Computed values

Cs$_{4}$Cr$_{3}$Br$_{2}$Cl$_{10}$ [#8] by r2SCAN+U → average volume per atom 29.2 A^3/atom
CoVO(AsO$_{4}$) [#15] by DFT (r2SCAN) → average volume per atom 11.7 A^3/atom
GdPt2Ge2 [P4/nmm] by DFT (r2SCAN) → average volume per atom 18.6 A^3/atom
MoMnB2 [Pmc2_1, no. 26] by DFT (r2SCAN) → average volume per atom 9.6 A^3/atom